Sc$_2$Co$_3$Ga [P6$_3$/mmc, no. 194], (10-12) face
functional: DFT (r2SCAN)
electron work function: 3.3 eV

C49 titanium disilicide, (101) face
functional: DFT (r2SCAN)
electron work function: 4.2 eV
measured: TiSi2 (Fddd): work function 4 eV

Zr$_7$W$_2$Ge$_2$C$_8$ [P6$_3$/mmc, no. 194], (0001) face
functional: DFT (r2SCAN)
electron work function: 5.8 eV

SbTe2 [R-3m], (01-15) surface
functional: r2SCAN+D4
electron work function: 4.6 eV

CaLa4O6 [C2/m], (021) surface
functional: DFT (r2SCAN)
electron work function: 2.7 eV

SrRuSi$_2$ [Cmcm, no. 63], (010) face
functional: DFT (r2SCAN)
electron work function: 4.7 eV

RuO2 [Pnma], (001) surface
functional: r2SCAN+rVV10
electron work function: 6.3 eV
measured: RuO2 (tetragonal, P42/mnm): work function 5.2 eV

Fe4GaAl3 [Pmmm], (112) surface
functional: DFT (r2SCAN)
electron work function: 4.7 eV

Th$_2$C [P-3m1, no. 164], (01-11) face
functional: DFT (r2SCAN)
electron work function: 3.1 eV

La$_3$Ge$_2$ [R-3, no. 148], (10-10) face
functional: DFT (PBEsol)
electron work function: 3.0 eV

Mo$_2$Ni$_{21}$B$_6$ [Fm-3m, no. 225], (111) face
functional: DFT (r2SCAN)
electron work function: 5.0 eV

La$_2$Lu$_3$YMoSb$_2$ [P-6m2, no. 187], (11-20) face
functional: DFT (r2SCAN)
electron work function: 2.9 eV

LaPd$_3$Si [P4mm, no. 99], (110) face
functional: DFT (PBEsol)
electron work function: 4.1 eV

HoErOs$_2$B$_4$ [P2$_1$/m, no. 11], (100) face
functional: r2SCAN+rVV10
electron work function: 3.0 eV

AgTi$_3$S$_6$ [P-31m, no. 162], (2-1-11) face
functional: DFT (r2SCAN)
electron work function: 5.3 eV

Co$_2$AlSi$_3$ [Pn-3m, no. 224], (111) face, no spin
functional: DFT (r2SCAN)
electron work function: 4.9 eV

Ni4GeB [Pnma], (114) surface, no spin
functional: DFT (r2SCAN)
electron work function: 5.0 eV

TaRhPt [Pnma, no. 62], (100) face
functional: DFT (r2SCAN)
electron work function: 4.8 eV

CsHf$_3$Te$_3$ [P6$_3$/m, no. 176], (10-10) face
functional: r2SCAN+rVV10
electron work function: 3.2 eV

Sc5Os4In [P4/m], (120) surface
functional: DFT (r2SCAN)
electron work function: 3.9 eV

RbWO3 [Pm-3m], (310) surface
functional: r2SCAN+rVV10
electron work function: 3.1 eV

CsC$_9$ [P6/mmm, no. 191], (0001) face
functional: DFT (r2SCAN)
electron work function: 3.4 eV

Hf$_3$SnN$_2$ [P6$_3$/mmc, no. 194], (10-12) face
functional: DFT (r2SCAN)
electron work function: 3.6 eV

MoNiPd [Pmmn, no. 59], (011) face, no spin
functional: DFT (r2SCAN)
electron work function: 4.8 eV

Ti$_{18}$O$_{17}$N$_{13}$ [Amm2, no. 38], (010) face
functional: DFT (r2SCAN)
electron work function: 5.9 eV

La$_2$BeB$_7$ [Pmc2$_1$, no. 26], (120) face
functional: DFT (r2SCAN)
electron work function: 3.0 eV

Fe5Co4 [I4/mmm], (105) surface
functional: DFT (r2SCAN)
electron work function: 4.3 eV

ZrPt [P4/nmm], (001) surface
functional: DFT (r2SCAN)
electron work function: 3.6 eV

V$_3$O [P2$_1$/m, no. 11], (101) face
functional: DFT (r2SCAN)
electron work function: 3.9 eV

cubic iron germanide, (210) face
functional: DFT (r2SCAN)
electron work function: 4.5 eV

CuSb [P6$_3$/mmc, no. 194], (11-21) face
functional: DFT (PBEsol)
electron work function: 4.5 eV

Hf2ReCo [Fm-3m], (110) surface
functional: DFT (r2SCAN)
electron work function: 4.4 eV